Simulation summary

orthorhombic zirconium disilicide in Cmcm, No. 63, free-standing 0.84 nm diameter [001] nanowire, 12 atoms per repeat, as Zr4Si8 by r²SCAN (remark: magnetic here, unlike the bulk, perhaps spuriously) → average change in bond distances from the unrelaxed bulk cut to the optimized geometry -1.8 %, largest center-to-center distance between atoms across the nanowire 7.2 Å
elementary step IrCl(CO)₃(ads) + H(ads) → Ir(CO)₃(ads) + HCl(ads) on IrAl(110) (Al/Ir termination) precovered with 7.8 H atoms/nm², 1.02 nm² cell by rev-vdW-DF2 (remark: the layer rearranges into a higher form than its reference, and a lower one may exist) → Ir–Cl distance in the transition state, breaking bond 3.26 Å, d_TS(Cl-H), forming bond 1.35 Å, magnitude of the imaginary frequency at the transition state in the rigid-slab approximation 43 1/cm, q_Bader(ads) at the TS -1.01 e, zero-point energy contribution to the forward activation barrier -0.01 eV
amorphous HfO2 with 6.7 OH per nm², C atom (bonded to 3 H and C; one of 3 alike) of intact adsorbed tBuNH2, coverage 0.84 per nm² by r²SCAN ΔSCF on r²SCAN+rVV10 geometries (remark: its lab check passed, but had no case like this; one small patch, and a learned potential made the glass) → C 1s binding energy (referenced to the vacuum level of the adsorbate-free surface, calibrated to one measured line) 289.52 eV
the aqueous cleavage of the Si-Si bond of Si(NH2)3-SiH3 (a cluster model of silicon-rich nitride) by F⁻, 3 further explicit waters, etchant at 1 mol/L, associative path by ωB97M-V/SMD//B3LYP-D4 (remark: this method missed its lab check) → free energy of the product complex with respect to the isolated reactants at 25 °C -72.0 kJ mol⁻¹
zincblende indium monophosphide, Be–S defect pair (Be_In–S_P), charge 0, C3v symmetry, atom: the defect's Be, with 3 P and 1 S as neighbours by r²SCAN → highest local vibrational mode (LVM) frequency with only this atom allowed to move 439 1/cm, second-highest vibrational wavenumber from the single-atom partial Hessian (all other atoms frozen) 439 1/cm, ν̃_E (softest axis, all other atoms fixed) 276 1/cm
Al(CH3)2 adsorbed on Al-terminated θ-CuAl2(001) precovered with 3.8 (Cp) per nm², 1.83 nm² cell by RPBE//rev-vdW-DF2 (remark: the same calculation in rev-vdW-DF2 missed its lab check on clean surfaces; the surface itself rearranges; an adsorbed state may be short-lived; the search may have missed a lower arrangement of the layer) → E_form (ref. Al(s), CH₄(g), H₂(g)) 2.48 eV
the reaction (CH3)2NNH2* → CH3N(CH2)NH2* + H* on Mo(110) precovered with 5.3 I per nm², 1.12 nm² cell by harmonic transition-state theory on r²SCAN+rVV10//rev-vdW-DF2 (remark: the same calculation in rev-vdW-DF2 missed its lab check on clean surfaces' barriers; the barrier may be too high, as the path starts above the reactants' lowest state; may be too fast, as any rise to the separated fragments isn't counted) → log10 of the forward rate coefficient in s⁻¹ at 200 °C 3.2, log10 of the forward rate coefficient in s⁻¹ at 300 °C 4.7, log10 of the forward rate coefficient in s⁻¹ at 400 °C 5.8
fcc Rh Σ7(321)[1̄11] symmetric tilt GB with W solute, substituting for Rh, 1.23 solute atoms per nm² by r²SCAN (remark: the solute's site lies off the boundary plane) → shortest W–Rh interatomic distance 2.59 Å, QTAIM (Bader) atomic charge of the W solute 1.18 e, expansion normal to the boundary relative to the clean boundary 0.01 Å